DFT results

optB86b-vdW predicts that BiAlO3 (Cm) has a net magnetization of 0.00 Bohr magnetons per atom.
DFT-r2SCAN gives cubic Be₁₆Ni₇Mg₆ (Fm3̄m) a net magnetization of 0.00 Bohr magnetons per atom.
DFT-r2SCAN gives Fe6CuGa (Fm-3m) a net magnetization of 1.97 Bohr magnetons per atom.
HSEsol gives Ba3LaAs3 (R3c) a net magnetization of 0.00 Bohr magnetons per atom.
DFT-PBE predicts that Co2Si-type distrontium germanide has a net magnetization of 0.00 Bohr magnetons per atom.
DFT-HSE06 gives monoclinic magnesium oxalate (P2₁/c) a net magnetization of 0.00 Bohr magnetons per atom.
DFT-r2SCAN gives ThPb (P213) a net magnetization of 0.20 Bohr magnetons per atom.
DFT-HSE06 predicts that trigonal ScCuS₂ (P3m1) has a net magnetization of 0.00 Bohr magnetons per atom.
r2SCAN+D4 predicts that rhombohedral P₅Br₃O₉ (R3m) has a net magnetization of 0.00 Bohr magnetons per atom.
r2SCAN+rVV10 predicts that trigonal InTlP₂S₆ (P3̄1c) has a net magnetization of 0.00 Bohr magnetons per atom.
r2SCAN+rVV10 predicts that tetragonal GaCu₂Te₂I (I4̄m2) has a net magnetization of 0.00 Bohr magnetons per atom.
DFT-r2SCAN predicts that Gd2MgAu2 (P4/mbm) has a net magnetization of 3.05 Bohr magnetons per atom.